Simulation summary

GGA-PBEsol gives a neutral tungsten monovacancy in V₆WGe (#200) (32-atom cell) an electronic density of states near the Fermi level (within about 0.4 eV) of 1.041 states/eV per atom.
SevenNet-l3i5 (machine-learned potential) gives Au₃In₂Bi (#63) a mean atomic volume of 24.2 Å³/atom.
HSE06 hybrid DFT predicts that a neutral magnesium monovacancy (next to 2 Mg and 6 Pd) in Mg₄Pd₃ (#148) (28-atom cell) has an electronic density of states near the Fermi level (within about 0.4 eV) of 0.335 states/eV per atom.
MVS predicts that a (100)-oriented V₄NiGa surface (#65) (3.9 Å film) has a calculated VBM–CBM gap of 0.00 eV.
rSCAN gives a tantalum-on-niobium substitution in LiNbCoAl (#216) (1 in 16) a calculated largest energy gap near the Fermi level of 0.643 eV and a calculated HOMO-LUMO gap of 0.643 eV.
r2SCAN meta-GGA predicts that potassium iodate (#31) has a ρ_calc of 4.046 g/cc, a nearest-neighbor distance averaged over all atoms of 2.048 Å, an a of 6.237 Å, a b-axis lattice constant of 4.431 Å, a c lattice constant of 6.356 Å and an avg. distance from K to its 12 NNs of 3.172 Å. In the lab, KIO3 (P1) shows a density of 3930 kg/m³ (305 K).
GGA-PBEsol gives a potassium-on-rubidium substitution in cubic elpasolite Rb₂NaHoF₆ (1 in 6) (remark: doubtful: the run may have ended in a false, metastable or unconverged electronic or spin state) a substitution energy of 0.45 eV.
GGA-PBEsol gives TiNb₂Ga₂ (#127) a lowest zone-center optical phonon frequency (negative if imaginary) of 117.7 cm^-1.
PET-OMAD-S (machine-learned potential) gives VMo (#227) a G_Hill of 56.87 GPa, a Young's modulus (Voigt–Reuss–Hill average) of 156.8 GPa, an elastic modulus C11 of 335.4 GPa, an elastic modulus C12 of 155.5 GPa, an elastic modulus C44 of 41.47 GPa and a Poisson's ratio (Voigt–Reuss–Hill average) of 0.379.
rev-vdW-DF2 gives Mg₂HfO₄ (#12) (remark: doubtful: it includes the strain energy of another functional's geometry) an E_f of -3.23 eV per atom.
HSE06 hybrid DFT predicts that a sheet of TlCuS (P4/nmm) (2 layers) has a calculated VBM–CBM gap of 1.04 eV.
HISS predicts that ordered Si₀.₅Ge₀.₅ (#11) has a calculated VBM–CBM gap of 1.22 eV. Measurements on Si0.5Ge0.5 (alloy, amorphous) find an optical gap of 1.45 eV (film, hydrogenated a-Si,Ge:H, about 50 at.% Ge, glow discharge, Tauc plot).
DFT-LDA gives CaPdO₃ (#182) (remark: doubtful) a directionally averaged hole effective mass (harmonic mean) of 2.785 m_0.
DFT-LDA predicts that a (101̄0)-oriented Y₆MnAs₂ surface (#189) (20.2 Å film) has a net magnetization of 0.04 μB/atom.
PET-OMat-S (machine-learned potential) gives a (0001)-oriented Ti₃AsSe₃ surface (#176) (8.8 Å film) an E_surf of 0.80 J m⁻².
SOGGA predicts that a silver-on-silicon substitution in pyrite-type SiN₂ (1 in 16) has a substitution energy of 8.00 eV.
GGA-PBEsol predicts that the (11-20) surface of Ga4AlP5 (R3m) (3.8 Å film) has an E_surf of 0.72 J m⁻².
HSE06 hybrid DFT gives Ba₂CdP₂ (#36) a calculated VBM–CBM gap of 1.31 eV.
GGA-PBEsol predicts that AuCu₄ (#87) has an E_f of -0.02 eV per atom.
PET-OMat-S (machine-learned potential) gives a neutral indium monovacancy (site 1 of 2) in Pd₃InAs (#1) (30-atom cell, from the pure elements) an E_f of 1.68 eV.
GGA-PBEsol predicts that a (110)-oriented Ti₄Nb₃ surface (#139) (9.2 Å film) has an E_vac − E_F of 4.61 eV.
r2SCAN+SOC predicts that a neutral molybdenum monovacancy (site 1 of 3) in NbW₆Mo₅ (#71) (24-atom cell, from the pure elements) (remark: doubtful: it includes the strain energy of another functional's geometry) has an E_f of 4.16 eV.
r2SCAN meta-GGA predicts that MnCuZn₆ (#123) has an electronic density of states near the Fermi level (within about 0.4 eV) of 0.282 states/eV per atom, a spin polarization ratio near the Fermi energy of -30.31 % and a largest local spin magnetic moment μ_spin of 3.699 Bohr magnetons.
HSE06 hybrid DFT gives an iron-on-cobalt substitution in Mg₂Co₃Ga (#166) (1 in 12) an electronic density of states near the Fermi level (within about 0.4 eV) of 0.300 states/eV per atom, a spin polarization ratio near the Fermi energy of -8.63 %, a cell spin magnetic moment of 21.23 Bohr magnetons and a largest local spin magnetic moment μ_spin of 2.854 Bohr magnetons.